Computed values

* (10-10)-oriented CrGeTe2 surface (P-3m1), t_film = 14.4 Å: PBE mean distance to the nearest neighbour 2.830 Å, distance between the film's outermost nuclei 13.37 Å, shortest distance between two atoms 2.744 Å
* Pb3C2Ge (P3m1), (11-20) surface, 8.0 Å film: PBE mean distance to the nearest neighbour 2.320 Å, distance between the film's outermost nuclei 6.623 Å, shortest distance between two atoms 2.222 Å
* TiO, (11-20)-oriented film, ~8 Å thick, outermost Ti replaced by Sn: PBEsol mean distance to the nearest neighbour 2.097 Å, height between the outermost atoms 10.02 Å, distance from a replaced site to the nearest atom of the rest of the film 2.414 Å
* chalcopyrite CuGaS2 (I-42d), (110) surface, 7.5 Å film: r2SCAN mean distance to the nearest neighbour 2.231 Å, distance between the film's outermost nuclei 6.291 Å, shortest distance between two atoms 2.169 Å
* (11-20)-oriented Sn2GeSTe2 surface (P3m1), t_film = 8.4 Å: PBEsol mean distance to the nearest neighbour 2.702 Å, distance between the film's outermost nuclei 6.668 Å, shortest distance between two atoms 2.425 Å
* (11-20)-oriented Ag3In surface (P-6m2), t_film = 9.2 Å: PBE mean distance to the nearest neighbour 2.859 Å, distance between the film's outermost nuclei 8.413 Å, shortest distance between two atoms 2.809 Å
* ilmenite-type LiNbO3 (R-3), (0001) surface, 14.2 Å film: PBEsol mean distance to the nearest neighbour 1.922 Å, distance between the film's outermost nuclei 12.42 Å, shortest distance between two atoms 1.881 Å
* 2H-WTe2, 2D sheet, 4 monolayers: rev-vdW-DF2 mean distance to the nearest neighbour 2.742 Å, height between the outermost atoms 24.82 Å, mean spacing of the layers 7.058 Å
* (001)-oriented B1 ZrN surface, t_film = 6.9 Å: PBE mean distance to the nearest neighbour 2.235 Å, distance between the film's outermost nuclei 4.756 Å, shortest distance between two atoms 2.164 Å
* (100)-oriented Cu2Sb-type MnAlGe surface (P4/nmm), t_film = 7.7 Å: PBEsol mean distance to the nearest neighbour 2.474 Å, distance between the film's outermost nuclei 6.069 Å, shortest distance between two atoms 2.437 Å
* (110)-oriented chalcopyrite AgInS2 surface (I-42d), t_film = 8.2 Å: PBEsol mean distance to the nearest neighbour 2.431 Å, distance between the film's outermost nuclei 7.025 Å, shortest distance between two atoms 2.367 Å
* Pd4S (P-421c), (100) surface, 5.2 Å film: PBE mean distance to the nearest neighbour 2.293 Å, distance between the film's outermost nuclei 4.275 Å, shortest distance between two atoms 2.278 Å
* (100)-oriented ThNi surface (Pnma), t_film = 13.9 Å: r2SCAN mean distance to the nearest neighbour 2.742 Å, distance between the film's outermost nuclei 12.84 Å, shortest distance between two atoms 2.658 Å
* CaSb2 (Cmcm), (100) surface, 6.8 Å film: PBEsol mean distance to the nearest neighbour 3.062 Å, distance between the film's outermost nuclei 4.778 Å, shortest distance between two atoms 2.871 Å
* MgSnAs2, (11-20)-oriented film, ~9 Å thick, indexed on the ordered crystal's axes, outermost As replaced by Bi: PBE mean distance to the nearest neighbour 2.627 Å, height between the outermost atoms 8.259 Å, distance from a replaced site to the nearest atom of the rest of the film 2.790 Å
* (100)-oriented ordered Ge0.5Si0.5O2 surface (Pmn2_1), t_film = 4.2 Å: PBEsol mean distance to the nearest neighbour 1.688 Å, distance between the film's outermost nuclei 4.825 Å, shortest distance between two atoms 1.526 Å
* (101)-oriented CuAl2-type Ta2Ni surface, t_film = 5.6 Å: LDA mean distance to the nearest neighbour 2.490 Å, distance between the film's outermost nuclei 4.068 Å, shortest distance between two atoms 2.427 Å
* (110)-oriented full-Heusler TiCo2Sn surface, t_film = 4.2 Å: PBEsol mean distance to the nearest neighbour 2.343 Å, distance between the film's outermost nuclei 2.663 Å, shortest distance between two atoms 2.259 Å
* (010)-oriented PdNiSi2 surface (Pmn2_1), t_film = 16.1 Å: PBEsol mean distance to the nearest neighbour 2.330 Å, distance between the film's outermost nuclei 14.90 Å, shortest distance between two atoms 2.251 Å
* (010)-oriented Sc2TiSiO7 surface (Cm), t_film = 4.4 Å: PBE mean distance to the nearest neighbour 1.783 Å, distance between the film's outermost nuclei 3.132 Å, shortest distance between two atoms 1.626 Å
* (100)-oriented anatase HfO2 surface, t_film = 6.0 Å: r2SCAN mean distance to the nearest neighbour 1.976 Å, distance between the film's outermost nuclei 4.648 Å, shortest distance between two atoms 1.916 Å
* NiAsP (Pca21), (010) surface, 5.6 Å film: PBEsol mean distance to the nearest neighbour 2.189 Å, distance between the film's outermost nuclei 3.503 Å, shortest distance between two atoms 2.158 Å
* Pt2Al3 (P-3m1), (10-10) surface, 7.3 Å film: PBE mean distance to the nearest neighbour 2.484 Å, distance between the film's outermost nuclei 5.873 Å, shortest distance between two atoms 2.445 Å
* (010)-oriented ZnSnAsP surface (Cc), t_film = 4.1 Å: r2SCAN mean distance to the nearest neighbour 2.387 Å, distance between the film's outermost nuclei 2.467 Å, shortest distance between two atoms 2.303 Å